DFT results

1. yttrium-doped ZrO2 in the polar Pca2_1 phase, Y on 12.5% of cation sites with compensating V_O on 3.12% of O sites, (001) film, -2% biaxial strain, one Zr28Y4O62 SQS: r2SCAN+rVV10 (remark: a more distorted form of the stress-free polar phase is lower) effective coordination number of Y 6.9, average bond length lav of Y 2.283 Å, effective coordination number of Zr 6.5, average bond length lav of Zr 2.122 Å, effective coordination number of O 3.4, average bond length lav of O 2.134 Å
2. monoclinic (P21/c) ZrO2 with Y on 6.25% of the cation sites and Cl on 3.12% of the anion sites, stress-free, one quasi-random Zr30Y2O62Cl2 cell: r2SCAN+rVV10 effective coordination number of Y 6.5, average bond length lav of Y 2.280 Å, effective coordination number of Zr 6.6, average bond length lav of Zr 2.147 Å, effective coordination number of O 3.4, average bond length lav of O 2.151 Å